Simulation summary

According to harmonic transition-state theory on rev-vdW-DF2, BH2F(ads) → BH2(ads) + F(ads) on the Mo(321) surface (remark: this method missed its lab check on barriers) has a log10(kf/s⁻¹) at 200 °C of 10.3, a log10(kf/s⁻¹) at 300 °C of 10.7, a log10(kf/s⁻¹) at 400 °C of 11.0, a log₁₀(k_−1/s⁻¹), reverse step, per site with θ = 1 for each reacting adsorbate, T = 300 °C of -0.4 and a log10 of the fraction of gas-phase collisions with the surface that lead to reaction at 300 °C of 0.0.

At the harmonic transition-state theory on optB88-vdW//rev-vdW-DF2 level, dissociation of adsorbed N2 into 2 adsorbed N atoms on Ru(0001) at an O precoverage of 11.8 nm⁻² (A = 1.02 nm²) (remark: the same calculation in rev-vdW-DF2 missed its lab check on clean surfaces' barriers) shows a log10(kf/s⁻¹) at 200 °C of -22.0, a log10(kf/s⁻¹) at 300 °C of -16.2, a log10(kf/s⁻¹) at 400 °C of -12.0, a log₁₀(k_−1/s⁻¹), reverse step, per site with θ = 1 for each reacting adsorbate, T = 300 °C of -7.4 and a log₁₀ of the reaction probability per gas-surface collision at 300 °C, without blocking by the layer of -29.5.